First-principles data

Ga5PAs3Sb (R3m), Si substituting for As (site 1 of 3), 1 in 12 by DFT-PBEsol (remark: doubtful: the moment doesn't fit the electron count, so bands are partly filled on this k-mesh) => net spin magnetisation per cell 0.514 μ_B, maximum local spin moment 0.043 μ_B
Al3B3P4As2 (Cm), gallium at the boron position (GaB) (next to 1 As and 3 P), 1 in 6 by SCAN0 => calculated width of the largest electronic gap close to E_F 2.081 eV, calculated gap between the highest occupied and lowest unoccupied levels 2.081 eV
(11-20)-oriented AlZnAsSe surface (R3m), 4.0 Å film by DFT (r2SCAN) => ionization potential 6.0 eV
In3PAsSb (P-4m2), neutral indium antisite on the arsenic site (InAs), 24-atom cell by DFT (r2SCAN) => average displacement of first-nearest-neighbor atoms away from the defect site 0.122 Å, maximum host-atom displacement 0.159 Å
(010)-oriented Au5Pt surface (Cmmm), 11.9 Å film by DFT (r2SCAN) (remark: doubtful: the k-mesh, or the interpolation on it, may be too coarse) => work function φ 5.2 eV
(110)-oriented AlRhRuSi surface (F-43m), 4.2 Å film by vdW-DF3-opt1 (remark: doubtful: it includes the strain energy of another functional's geometry) => surface energy 2.1 J m⁻²
(11-20)-oriented GaZr2N surface (R3m), 6.4 Å film by hybrid DFT (HSE06) => work function φ 3.0 eV
(010)-oriented Zn6Cu2Mn surface (C2/m), 7.6 Å film by vdW-DF-cx (remark: not the ground state; doubtful) => electronic DOS in a window of about ±0.2 eV centered on the Fermi energy 0.450 states/eV per atom, degree of spin polarisation around E_F -39.81 %